DFT results

| Crystal | Space group | Case | Theory | Result |
|---|---|---|---|---|
| (101̄0) trigonal CoCuGa₃ surface | P3m1, trigonal | no spin | r2SCAN meta-GGA | surface formation energy 1.26 J/m^2 |
| tetragonal TiRuO₄ | I4₁/a, tetragonal | - | HSE06 hybrid DFT | HSE06 mean altermagnetic band splitting 0.119 eV |
| triclinic BiMoSbSe₅ | P1, triclinic | - | r2SCAN+rVV10 | crystallographic density Dx 6.21 g/cc; energy above the convex hull of competing phases 42 meV/atom; cohesive energy 3.57 eV per atom |
| triclinic IrI₂Br₂ | P1̄, triclinic | - | r2SCAN+rVV10 | calculated minimum direct energy gap 0.94 eV |
| tetragonal VSbO₄ | I4₁md, tetragonal | - | r2SCAN+U | bulk modulus B 217 GPa |
| tetragonal FeRuO₄ | I4₁md, tetragonal | - | r2SCAN meta-GGA | mean atomic volume 10.3 Å3/atom |
| hexagonal Fe₃In₅O₁₂ | P6̄m2, hexagonal | - | r2SCAN meta-GGA | bulk modulus B 181 GPa |
| tetragonal AuIrO₄ | P4₂/m, tetragonal | - | r2SCAN meta-GGA | crystallographic density Dx 8.24 g/cc; energy above the convex hull of competing phases 126 meV/atom; cohesive energy 4.06 eV per atom; density of states at the Fermi energy 0.19 per eV per atom |
| triclinic PNTe | P1̄, triclinic | - | r2SCAN+rVV10 | formation energy per atom -0.15 eV per atom |
| rhombohedral CaTi(BO₃)₂ | R3̄, rhombohedral | - | AFQMC on cohesion (against r2SCAN) | AFQMC correction to E_coh -0.11 eV per atom |
| (101) orthorhombic Mn₂Fe₂AlB₄ surface | Immm, orthorhombic | - | r2SCAN meta-GGA | surface formation energy 2.21 J/m^2 |
| trigonal TiNb | P3̄c1, trigonal | - | r2SCAN meta-GGA | total magnetic moment per atom 0.00 μ_B/atom |
| trigonal YMn₃O₅ | P3m1, trigonal | - | HSE06 hybrid DFT | calculated band gap Eg 1.72 eV |
| La2AcMnPO3Te | P4/nmm | transition: Néel | r2SCAN fit to orders | mean-field Néel temperature T_N from energy mapping 1520 K; Weiss temperature θ from a fit to spin-configuration energies -2760 K; spin-wave bandwidth from exchange constants fitted to magnetic orderings 178 meV; spin-wave velocity vsw from exchange constants fitted to different magnetic orders 51.4 km/s |
| orthorhombic Zn₅CN₂ | C222, orthorhombic | - | r2SCAN+rVV10 | calculated band gap Eg 0.00 eV |
| (001) tetragonal Fe₄Rh₃Ir₉ surface | P4/mmm, tetragonal | - | r2SCAN meta-GGA | surface formation energy 2.64 J/m^2 |